Computed values

Task: estimate the r2SCAN+rVV10 result for a (210) slab of intermetallic PaScTc2 (Fm-3m).
Answer: workfunction 3.48 eV

Q: What does HSE06 give for potassium palladium fluoride (K2PdF5) (P4/mmm)?
A: The calculated band gap is 2.84 eV.

Task: estimate the r2SCAN+U result for strontium manganese oxide (Sr7Mn4O15) (P21/c).
Answer: elastic shear modulus 67 GPa and Young's modulus E 168 GPa

Task: estimate the HSE06 result for bismuth niobium oxide (Bi3NbO7) (C2221).
Answer: calculated smallest direct gap 3.19 eV, calculated band gap in the presence of spin-orbit coupling 2.87 eV, crystal density 8.48 g/cm³ and E_compound − E_competing phases 22 meV/atom